First-principles data

## ScPd2Ag in P4/mmm, neutral palladium on the silver site (Pd_Ag), 32-atom cell, from the pure elements
r2SCAN results
defect formation enthalpy ΔH_f: -1.3 eV